First-principles data

Na2Nb2Se3Te in P3m1 / MACE-MPA-0 (machine-learned potential) (remark: without LO-TO splitting) / top zone-centre optical mode: 275 1/cm